When LiCuPbN$_2$ in P$\bar{4}$m2 (P = 4 GPa) is calculated with DFT (LDA) (remark: doubtful), the density of states within about 0.2 eV of the Fermi level is 0.106 states/eV per atom.
When NbCo2Al in P4/mmm is calculated with MACE-MPA-0 (machine-learned potential), the volume is 13.0 Å³/atom.